formula, symmetry, case, theory, quadrupole coupling eQVzz/h of ¹⁴N [MHz], net spin on the atom (in its Voronoi cell) [electrons]
boron nitride (BN), F-43m, "complex formed by B-site Be and a N vacancy (Be_B–V_N), charge -1, spin 1/2, about Cs symmetry, nucleus: N with 3 B at 1.52 to 1.53 Å and 1 Be at 1.70 Å, 4.06 Å from the atom with the most spin", r²SCAN on HSE06 geometries, -1.89, 0.010
wurtzite aluminum nitride, -, "complex formed by Al-site Zr and an Al vacancy (Zr_Al–V_Al), charge -1, spin 1/2, about C1 symmetry, nucleus: N with 4 Al at 1.89 to 1.90 Å, 2.89 Å from the atom with the most spin, the lower in isotropic coupling's size of 2 such", r²SCAN on HSE06 geometries, -0.04, 0.035